Computed values

Formula & Case & Method & Remark & Result \\
\hline
VOCl3 + AlH3 → VH(O)Cl2 + AlH2Cl (gas-phase ligand exchange) & - & transition-state theory with Eckart tunneling on PBE0-D3(BJ)//ωB97X-D3(BJ) & not checked against measurements; in ωB97M-V at 300 °C it's limited by collisions, so only an upper bound; overstated, as the saddle lies below the reactants; the pair may be trapped as a complex & log₁₀[k∞(100 °C)/(cm³ molec⁻¹ s⁻¹)] -9.4; log₁₀[k∞(200 °C)/(cm³ molec⁻¹ s⁻¹)] -9.3; log₁₀[k∞(300 °C)/(cm³ molec⁻¹ s⁻¹)] -9.4; log₁₀[k∞(400 °C)/(cm³ molec⁻¹ s⁻¹)] -9.6 \\
Si3Ge (P-4m2) containing 1.5×10²¹ In atoms/cm³ in place of 12.5% of the Ge atoms & ordered alloy, periodic dopants in charge state q = 0, undoped lattice parameters from r2SCAN, w/o SOC & r²SCAN & the same calculation in HSE06 missed its lab check & calculated shift in bandgap energy from the undoped to the doped crystal (host-like band edges) -0.178 eV \\
dissociation of adsorbed SiClF into SiCl* and F* on Si-terminated t-WSi2(112) (tetragonal) & - & optB88-vdW//rev-vdW-DF2 & the same calculation in rev-vdW-DF2 missed its lab check & reaction barrier measured from the adsorbed reactant 0.78 eV \\
amorphous In-Ga-Zn oxide (In:Ga:Zn = 3:1:1) & O atom (bonded to 3 In and 1 Ga at 1.88 to 2.38 Å), defect-free, quenched sample 4 & r²SCAN & such values missed their lab check; a learned potential made the glass & nuclear quadrupole coupling constant C_Q of ¹⁷O -3.35 MHz; asymmetry parameter η of the electric field gradient tensor 0.70 \\
Si–O bond cleavage in Si(CH3)3-OSi(OH)3 (silylated oxide or low-k film cluster model) by OH⁻ in aqueous solution & with 3 extra explicit water molecules and 1 M etchant, via an associative route & ωB97M-V/C-PCM//B3LYP-D4 & this method missed its lab check & ΔG of the reactant complex vs. separated reactants (25 °C) -9.8 kJ mol⁻¹; first transition-state free energy referenced to the reactants at infinite separation (silicon–oxygen bond formation, 25 °C) 69.3 kJ mol⁻¹; Gibbs free energy of the intermediate (adduct) relative to the separated reactants at 25 °C 58.8 kJ mol⁻¹; G_rel(TS2) at 25 °C (Si–O bond rupture, isolated reactants = 0) 68.6 kJ mol⁻¹; Gibbs energy ΔG of the post-reactive complex relative to the reactants at infinite separation (25 °C) 2.8 kJ mol⁻¹ \\
SiGe (F-43m) with In on 6.25% of the Si sites (1.5×10²¹ cm⁻³) & ordered alloy, periodic array of neutral dopants, at the undoped r2SCAN lattice, no spin-orbit coupling & HSE06 on r2SCAN geometries & this method missed its lab check & calculated shift in bandgap energy from the undoped to the doped crystal (host-like band edges) -0.193 eV \\
amorphous In-Ga mixed oxide with a molar In-to-Ga ratio of 1:1 & O atom (bonded to 3 In; 3.89 Å from the defect) at interstitial H (charge -1; as H on metal; nearest metals In at 1.9 Å, In at 2.3 Å, In at 2.7 Å, In at 3.2 Å and Ga at 3.4 Å) & HSE06 on r2SCAN geometries & such values missed their lab check; a learned potential made the glass; usually not the lowest form at this charge & nuclear quadrupole coupling constant C_Q of ¹⁷O 4.78 MHz \\
Langmuir–Hinshelwood reaction IrCl3* + SiH3* → IrCl2* + SiH3Cl* on the Si termination of IrSi(011) (axis convention b < a < c) & - & harmonic transition-state theory on r2SCAN+rVV10//rev-vdW-DF2 & the same calculation in rev-vdW-DF2 missed its lab check on barriers; a bond is so stretched that an adsorbate may be little more than its pieces; the path may rise further; the path may not begin at the reactant's pose; only an estimate, as no saddle converged & base-10 logarithm of the per-site forward rate constant in s⁻¹ at 200 °C and unit coverages 4.8; base-10 logarithm of the per-site forward rate constant in s⁻¹ at 300 °C and unit coverages 6.7; base-10 logarithm of the per-site forward rate constant in s⁻¹ at 400 °C and unit coverages 8.0 \\